Simulation summary

With r2SCAN+rVV10, we obtain for Cs2HgZnF6 in #166 a formation energy of -2.54 eV atom⁻¹. Calculations on Ca2ScSbO6 in #146 with the Bethe-Salpeter equation (on r2SCAN's bands) yield an Eb^BSE (lowest singlet exciton) of 0.677 eV, an energy of the first bright exciton relative to the lowest singlet exciton of 341 meV, an energy spacing from the lowest singlet exciton (S1) to the first nondark one of 0.000 meV, a total oscillator strength density of the lowest-lying bright exciton of 0.15 per nm³, an oscillator strength of the first bright exciton along its strongest polarization direction of 0.2 per nm³ and a ΔEST of 143.3 meV. Calculations on K4Ca2Co9Ni4Sb in I4/mcm with r2SCAN yield a formation energy of 0.03 eV atom⁻¹. With PBE, we obtain for ScNiAl2 in Cmcm a formation energy of -0.66 eV atom⁻¹. Calculations on Sr3InO in Pm-3m with PBE yield a volumetric mass density of 4.56 g/cc, an atomization energy per atom of 3.34 eV atom⁻¹ and a density of states at the Fermi energy of 1.05 per eV per atom. With r2SCAN, we obtain for VFeBC in #63 a modulus of rigidity of 193 GPa and a Young's modulus E of 472 GPa. With PBE, we obtain for V3OsB4 in #25 a K0 of 289 GPa. With r2SCAN+rVV10, we obtain for Cs2Te5 in #63 a volumetric mass density of 5.14 g/cc, a decomposition energy (negative if stable) of -16 meV atom⁻¹ and an atomization energy per atom of 2.70 eV atom⁻¹.